Task: estimate the HSE06+D3 result for C10H15N3O8 (P1) (remark: doubtful).
Answer: m_e* 5.75 m_e